DFT results

β-SiC, Rh dopant on a Si site (Rh(Si)), 3C polytype, charge 0, spin 1/2, about C3v symmetry, nucleus: C with 4 Si at 1.88 to 1.89 Å, 4.76 Å from the atom with the most spin, mean of 3 alike
functional: PBEsol on HSE06 geometries
isotropic ¹³C hyperfine coupling a: 10.1 MHz
axial ¹³C hyperfine coupling b (A∥ = a + 2b): 1.20 MHz
net spin on the atom (in its Voronoi cell): 0.012 electrons

diamond (C), substitutional Na impurity (Na(C)), charge 0, spin 3/2, about Td symmetry, nucleus: C with 3 C at 1.48 Å and 1 Na at 1.90 Å, with the most spin, mean of 4 alike
functional: DD-PBE0 on HSE06 geometries
isotropic ¹³C hyperfine coupling a: 25.2 MHz
axial ¹³C hyperfine coupling b (A∥ = a + 2b): 21.4 MHz
net spin on the atom (in its Voronoi cell): 0.512 electrons